## Gd2ZnTiO6 (space group P21/c)
derived from displacements and Berry phases for the dielectric response (r²SCAN+U) results
average polar-mode frequency ⟨ω⟩: 203 cm-1